First-principles data

Within DFT (PBEsol), monoclinic In₂AlGaAs₂Sb₂ in Pm, monoclinic (remark: without LO-TO splitting) is found to have a highest zone-center phonon frequency of 324 cm-1.
Within SevenNet-0 (machine-learned potential), NaBaAgPbSe4 in I-4 is found to have an elastic constant C44 of 8.67 GPa, a Poisson's ratio (Hill average) of 0.341, a longitudinal speed of sound in a polycrystal of 2.809 km/s, a transverse speed of sound in a polycrystal of 1.379 km/s and an elastic Debye temperature of 147.2 K.